Formula; Space group; Case; Functional; Remark; Result
ZnAs2O4 (zinc metaarsenite); P21/c; -; r2SCAN+rVV10; -; "pressure derivative of the highest mode frequency 7.5 cm-1/GPa; mode Grüneisen parameter γ of the highest optical phonon 0.36; lowest mode Grüneisen parameter γ_i, excluding modes below 50 cm-1 -0.9; bulk modulus 39 GPa"
BiY3O3; C2/m; -; HSE06 + spin-orbit coupling; -; "relaxation-time-normalized electrical conductivity of the undoped crystal at 600 K 0.034 ×10¹⁸ per Ω m s; relaxation-time-normalized electrical conductivity of the undoped crystal at 900 K 0.50 ×10¹⁸ per Ω m s"
NaCl-type barium telluride; -; at 300 K; r2SCAN+rVV10; -; "lattice heat conductivity 9.8 W/mK; monoisotopic lattice thermal conductivity 10 W/mK; lattice thermal conductivity of a polycrystal with 100 nm grains 6.6 W/mK; lattice thermal diffusivity 10 mm²/s; volumetric heat capacity at constant volume 0.95 MJ/(m³ K); heat-capacity-weighted mean anharmonic linewidth relative to frequency (%) 0.86"
NbS2F2; P-1; -; r2SCAN+rVV10; -; "square root of the per-axis mean-square displacement (MSD) of Nb at 298 K 0.079 Å; square root of the per-axis mean-square displacement (MSD) of S at 298 K 0.104 Å; square root of the per-axis mean-square displacement (MSD) of F at 298 K 0.101 Å"
CoCuF4; Cmmm; -; r2SCAN+U; -; enthalpy of formation -2.09 eV/atom
Nd4Si3S12; R3c; at 300 K; r²SCAN; -; "upper cut-off frequency enclosing 50% of the integrated spectral thermal conductivity κ(ω) for 100 nm grains 42 cm^-1; upper cut-off frequency enclosing 90% of the integrated spectral thermal conductivity κ(ω) for 100 nm grains 141 cm^-1"
ZnCuLaP2; P3m1; -; r²SCAN; -; "largest longitudinal component of the piezoelectric stress tensor in any direction 0.39 C m⁻²; maximum d_33 over all directions 9.9 pC/N; max. shear d coefficient 24.1 pC/N; hydrostatic piezoelectric strain coefficient (magnitude) 0.3 pC/N; max. longitudinal piezo voltage constant g 41.8 mV m/N; maximum thickness-mode electromechanical coupling coefficient k_t² 0.4 %"
TlSe-type In0.5Ga0.5Se; I4/mcm; -; r2SCAN + spin-orbit coupling; The undoped crystal's own electrons and holes change the coefficient by 10 μV/K or more up to 10²⁰ per cm³ at 300 K, up to 10²⁰ at 600 K and up to 10²⁰ at 900 K, and the second set's often at heavier doping and lower temperature too. Those values hang on the overlap, and on giving electrons and holes the same relaxation time. r2SCAN can close a real gap. HSE06 gives these bands a gap of 0.10 eV; "σ_a/τ (undoped, 300 K) 4.0 ×10¹⁸ per Ω m s; σ_a/τ (undoped, 600 K) 6.6 ×10¹⁸ per Ω m s; σ_a/τ (undoped, 900 K) 9.4 ×10¹⁸ per Ω m s; intrinsic c-axis conductivity normalised by the relaxation time τ at room temperature 3.3 ×10¹⁸ per Ω m s; intrinsic c-axis conductivity normalised by the relaxation time τ at 600 K 6.3 ×10¹⁸ per Ω m s; intrinsic c-axis conductivity normalised by the relaxation time τ at 900 K 10 ×10¹⁸ per Ω m s"
Fe2F5·2H2O; C2/c; -; r2SCAN+U; -; "shortest O–H bond length 0.97 Å; shortest H–F bond length 1.84 Å; shortest Fe–F bond length 1.93 Å"
InCrB2O6; R-3; at 600 K; r2SCAN+U; -; "single-grain lattice thermal conductivity κ_l (a axis, 100 nm grain) 6.9 W/mK; κ_L along b in a single 100 nm grain 6.9 W/mK; single-grain lattice thermal conductivity κ_l (c axis, 100 nm grain) 4.9 W/mK"
PbCl2-type stannous chloride; -; -; r2SCAN and r2SCAN+rVV10; -; maximum polar LO phonon wavenumber 260 cm^-1
AsP2O7; P1; -; r²SCAN; -; "optical dielectric constant 2.99; lattice contribution to the permittivity ε_latt 6.05; index of refraction (n) 1.73; birefringence Δn 0.072; below-bandgap Fresnel reflectance 0.071; electronic dipole polarizability 11.9 Å³ per formula unit"
CdS; P63mc; -; r²SCAN; -; "powder d_eff 8.61 pm/V; maximum second-order NLO coefficient d for co-polarized fundamental and SH waves 15.4 pm/V; Miller coefficient 0.097 pm/V"
CoSbS (cobalt antimony sulfide); P213; -; r²SCAN; -; "maximum Pockels coefficient r_max 0.67 pm/V; maximum n³r 63.1 pm/V; max. EO figure of merit n³r/ε_r (ε_r parallel to the field) 2.36 pm/V; index of refraction (n) 4.55"
GaBiCaB2O7; Cmm2; electrons as charge carriers; HSE06 + spin-orbit coupling; -; "Seebeck coefficient S at T = 600 K and doping concentration 1e+18 cm⁻³ -692 μV/K; Seebeck coefficient S at T = 600 K and doping concentration 1e+19 cm⁻³ -494 μV/K; Seebeck coefficient S at T = 600 K and doping concentration 1e+20 cm⁻³ -299 μV/K; Seebeck coefficient S at T = 600 K and doping concentration 1e+21 cm⁻³ -122 μV/K"
CaCu5; P6/mmm; -; r²SCAN; -; "plasma frequency along the a axis 5.5 eV; Drude plasma energy ħω_p in the c direction 8.2 eV"
MoN2 (molybdenum dinitride); P-6m2; at 600 K; r²SCAN; -; "κ_L,a 68 W/mK; b-direction phonon thermal conductivity k_ph 68 W/mK; lattice thermal conductivity κ_l in the c direction 80 W/mK"
Fe2(HPO3)3 (iron(III) phosphite); P63/m; -; r2SCAN+U; -; "square root of the per-axis mean-square displacement (MSD) of Fe at 0 K 0.044 Å; square root of the per-axis mean-square displacement (MSD) of H at 0 K 0.131 Å; square root of the per-axis mean-square displacement (MSD) of P at 0 K 0.045 Å; square root of the per-axis mean-square displacement (MSD) of O at 0 K 0.064 Å"
BaSi (barium monosilicide); Cmcm; holes; HSE06 + spin-orbit coupling; -; "Seebeck coefficient S at T = 900 K and doping concentration 1e+18 cm⁻³ -4 μV/K; Seebeck coefficient S at T = 900 K and doping concentration 1e+19 cm⁻³ -4 μV/K; Seebeck coefficient S at T = 900 K and doping concentration 1e+20 cm⁻³ 0 μV/K; Seebeck coefficient S at T = 900 K and doping concentration 1e+21 cm⁻³ 23 μV/K"
W2CuYbO8; P2/c; at 300 K; r²SCAN; -; "median phonon group velocity (heat-carrying modes, κ_max direction) 1.5 km/s; median τ_ph (heat carriers, highest-κ direction) 2.6 ps"
cubic yttrium oxide; Ia-3; at 600 K; r²SCAN; -; "heat-carrier mean free path (median) 58 nm; κ-weighted median phonon speed 3.4 km/s; median phonon scattering time for heat-carrying modes 13 ps"
DyOF; R-3m; electrons; HSE; -; "Seebeck coefficient S at T = 600 K and doping concentration 1e+18 cm⁻³ -718 μV/K; Seebeck coefficient S at T = 600 K and doping concentration 1e+19 cm⁻³ -519 μV/K; Seebeck coefficient S at T = 600 K and doping concentration 1e+20 cm⁻³ -321 μV/K; Seebeck coefficient S at T = 600 K and doping concentration 1e+21 cm⁻³ -126 μV/K"
β-beryllium iodide; -; at 300 K; r2SCAN+rVV10; -; "single-grain lattice thermal conductivity κ_l (a axis, 100 nm grain) 0.52 W/mK; κ_L along b in a single 100 nm grain 0.52 W/mK; single-grain lattice thermal conductivity κ_l (c axis, 100 nm grain) 0.73 W/mK"
FeHfF6; Immm; -; r2SCAN+U; -; Fe-projected spin moment magnitude from a calculation with spin-orbit coupling 3.51 μ_B